According to HSE06, an Au interstitial in diamond cubic silicon (charge 0, spin 1/2, about Td symmetry, nucleus: Si with 4 Si at 2.35 to 2.36 Å, 4.55 Å from the atom with the most spin, mean of 12 alike) (remark: this charge is never the stable one; probably depends on the cell's size; the isotropic part lacks core polarization) has a weakest principal silicon-29 hyperfine coupling of -0.98 MHz, an intermediate-magnitude principal value of the ²⁹Si hyperfine tensor of -1.09 MHz and a largest-magnitude principal component of A(²⁹Si) of -3.64 MHz.

At the HSE06 level, the B–H complex (B_{C}–H_{i}) in 4H-silicon carbide [P6_3mc, #186] (4H polytype, charge -1, spin 1/2, on the quasi-cubic site of C, about Cs symmetry, nucleus: Si with 1 H at 1.68 Å, 3 C at 1.87 to 1.90 Å and 1 B at 1.98 Å, 1.68 Å from the atom with the most spin) (remark: this charge is never the stable one; the isotropic part lacks core polarization) shows a weakest principal silicon-29 hyperfine coupling of -40.0 MHz, an intermediate-magnitude principal value of the ²⁹Si hyperfine tensor of -41.7 MHz and a largest-magnitude principal component of A(²⁹Si) of -55.6 MHz.

According to HSE06, the B–C complex (B_{Si}–C_{N}) in β-silicon nitride (charge -1, spin 1/2, on the N site with 3 Si at a mean 1.73 Å, about Cs symmetry, nucleus: Si with 4 N at 1.71 to 1.75 Å, 4.1 Å from the atom with the most spin, mean of 2 alike) (remark: the isotropic part lacks core polarization) has a weakest principal silicon-29 hyperfine coupling of -2.02 MHz, an intermediate-magnitude principal value of the ²⁹Si hyperfine tensor of -2.18 MHz and a largest-magnitude principal component of A(²⁹Si) of -3.45 MHz.